Simulation summary

| Crystal | System | Functional | Remark | Result |
|---|---|---|---|---|
| W substituting for Ir at the Σ5 (310)[001] symmetric tilt grain boundary in IrAl with the CsCl structure | one segregated atom for every 0.85 nm² of boundary | r2SCAN meta-GGA | not checked against measurements | E_seg,min (from a substitutional site in bulk IrAl, negative if bound) -0.42 eV |
| P on the Ir site at the coincidence interface between IrAl(110) and O-terminated α-quartz SiO2(0001) | most open Ir site, solute density 1/1.27 nm⁻², coincidence cell 10:6, twist 0°, ε(SiO2) = 1.4%, -0.6% | r2SCAN meta-GGA | not checked against measurements; an idealized interface, with no sites tried inside the SiO2; the partner has distorted; the host has moments that may be an artifact | segregation energy from substitutional solution in the IrAl bulk (negative when the solute is bound) -5.47 eV |